With PBEsol, we obtain for a neutral native aluminum interstitial (Al_i) in Al1 Hf1 Pt5 (P4/mmm, No. 123) (28-atom cell) a DOS within ~0.4 eV of EF of 0.137 states/eV per atom.

With AM05, we obtain for Zn3Ga5 (R-3m) a DOS within ~0.4 eV of EF of 0.371 states/eV per atom.

With r2SCAN, we obtain for a neutral Ta vacancy (next to 4 Nb and 4 Ta) in Ta3Nb (P4/mmm) (32-atom cell) (remark: doubtful) a DOS within ~0.4 eV of EF of 1.153 states/eV per atom.

With optB88-vdW, we obtain for a substitutional magnesium impurity at the tungsten site (Mg_W) in Rh3 W1 (P6_3/mmc, No. 194) (1 in 6) a DOS within ~0.4 eV of EF of 0.724 states/eV per atom.

With HSE12s, we obtain for Au4 Ba2 Ga3 Sb1 (C222, No. 21) a DOS within ~0.4 eV of EF of 0.424 states/eV per atom.

With r2SCAN, we obtain for a neutral Ag vacancy (next to 6 Ag and 6 Cu) in Ag2Cu2Al (P3m1) (40-atom cell) a DOS within ~0.4 eV of EF of 0.271 states/eV per atom.

With AM05, we obtain for HfNi2Si2 (I4/mmm) a DOS within ~0.4 eV of EF of 0.535 states/eV per atom.

With r2SCAN, we obtain for a neutral vacant nickel site (Va_Ni) (site 1 of 4) in Co1 Ni9 Zr2 (P4/mmm, No. 123) (48-atom cell) a DOS within ~0.4 eV of EF of 0.609 states/eV per atom, a spin polarization around the Fermi energy of -62.94 %, a total magnetic moment per cell of 16.67 μB and a largest local spin magnetic moment μ_spin of 2.204 μB.

With BEEF-vdW, we obtain for Fe6 Mn3 Ni2 Pd1 (P4mm, No. 99) a DOS within ~0.4 eV of EF of 1.080 states/eV per atom, a spin polarization around the Fermi energy of -30.26 % and a largest local spin magnetic moment μ_spin of 3.364 μB.

Calculations on Cu6 O8 Sc1 (Fm-3m, No. 225) with PBEsol yield a DOS within ~0.4 eV of EF of 0.435 states/eV per atom.

With HSE06, we obtain for a substitutional bromine impurity at the carbon site (Br_C) in Ti2GaC MAX phase (P6_3/mmc, No. 194) (1 in 8) a DOS within ~0.4 eV of EF of 0.326 states/eV per atom.

With TM, we obtain for N3 Ta4 (Fmmm, No. 69) a DOS within ~0.4 eV of EF of 0.332 states/eV per atom.

Calculations on a neutral zinc-on-magnesium antisite (Zn_Mg) (next to 8 Ba and 6 Mg) in Ba4 Mg3 Zn1 (P4/mmm, No. 123) (32-atom cell) with r2SCAN+SOC yield a DOS within ~0.4 eV of EF of 0.895 states/eV per atom.

Calculations on In1 S2 Sc4 (Cmcm, No. 63) with r2SCAN yield a DOS within ~0.4 eV of EF of 0.601 states/eV per atom.

Calculations on a substitutional lead impurity at the tantalum site (Pb_Ta) in Ir1 Si1 Ta1 (Pnma, No. 62) (1 in 8) with PBEsol yield a DOS within ~0.4 eV of EF of 0.409 states/eV per atom.

With HSE06, we obtain for Ir1 La2 Pd3 Sn4 (P-4m2, No. 115) a DOS within ~0.4 eV of EF of 0.455 states/eV per atom.

Calculations on C3 Hf5 N4 Zr2 (Cm, No. 8) with HSE06 yield a DOS within ~0.4 eV of EF of 0.199 states/eV per atom.

Calculations on Mo1 Ni2 V4 W1 (Cmmm, No. 65) with r2SCAN yield a DOS within ~0.4 eV of EF of 1.156 states/eV per atom and an alloy formation enthalpy from the P4/mmm parent compounds V2MoNi and V2WNi of 0.358 meV per atom.

Calculations on a substitutional silicon impurity at the nickel site (Si_Ni) in Ni1 O1 Zr3 (Cmcm, No. 63) (1 in 6) with HSE06 yield a DOS within ~0.4 eV of EF of 0.491 states/eV per atom.

Calculations on a substitutional titanium impurity at the iridium site (Ti_Ir) in Cr3 Ir1 (Pm-3n, No. 223) (1 in 8) with r2SCAN+rVV10+SOC yield a DOS within ~0.4 eV of EF of 1.181 states/eV per atom.

With PBEsol+D3(BJ), we obtain for Au1 Bi1 Mg1 Te3 (P2_1/m, No. 11) a DOS within ~0.4 eV of EF of 0.251 states/eV per atom.

With r2SCAN, we obtain for Au substituting for Cu in LaCu2Sb2Se2O4 (I4/mmm) (1 in 8) a DOS within ~0.4 eV of EF of 0.256 states/eV per atom.

Calculations on a neutral molybdenum-on-tungsten antisite (Mo_W) (next to 7 Mo and 1 W) in Mo13 W3 (Amm2, No. 38) (32-atom cell) with r2SCAN+SOC yield a DOS within ~0.4 eV of EF of 0.590 states/eV per atom.

With rSCAN, we obtain for Bi1 O2 Zr2 (I4/mmm, No. 139) a DOS within ~0.4 eV of EF of 0.296 states/eV per atom.